crystal & system & method & remark & result \\
\hline
amorphous InGaZnO$_{4}$ quenched at 270 K/ps & In atom (bonded to 5 O; 3.46 Å from the defect) at an O vacancy holding one H (charge +1; as H on metal; the missing O was bonded to 2 In and 2 Zn; nearest metals Zn at 1.7 Å, Zn at 2.0 Å, In at 2.1 Å, In at 3.0 Å and In at 3.5 Å) & r2SCAN & not checked against measurements; a learned potential made the glass; without the cell's charged background, about 0.2 eV higher per unit of positive charge; with the core hole its sign may differ & initial-state In 1s binding energy relative to the average for indium in the defect-free film -0.04 eV; ΔE$_{B}$(In 1s, initial state) with respect to the same site in the defect-free cell -0.06 eV \\
dissociative electron attachment to gas-phase SnH$_{3}$Cl yielding H⁻ and SnH$_{2}$Cl & - & ωB97M-V//ωB97X-D3(BJ) & not checked against measurements & thermochemical onset at 0 K 2.38 eV \\
gas-phase oxidative addition Pt(CH3)2(cod) + CH3OH → PtH(CH3O)(CH3)2(cod) & cod: 1,5-cyclooctadiene & ωB97M-V//ωB97X-D3(BJ) & this method missed its lab check on transition metals' reaction enthalpies; the path may end in a higher isomer of the product & enthalpy change of the reaction at 298 K 92.2 kJ mol⁻¹; ΔG of reaction at 100 °C and 1 bar 157.2 kJ mol⁻¹; ΔG of reaction at 200 °C and 1 bar 174.9 kJ mol⁻¹; ΔG of reaction at 300 °C and 1 bar 192.4 kJ mol⁻¹; ΔG of reaction at 400 °C and 1 bar 209.9 kJ mol⁻¹ \\
In-Ga-Zn oxide (amorphous, 10:1:1 metal atomic ratio) & O atom (neighbours Ga at 1.87 Å (which has 5 O), In at 2.09 Å (6 O), In at 2.19 Å (5 O)), defect-free, quenched sample 3 & r2SCAN ΔSCF & not checked against measurements; a learned potential made the glass & O 1s core-level shift (CLS) from the mean O binding energy in the pristine film 0.03 eV \\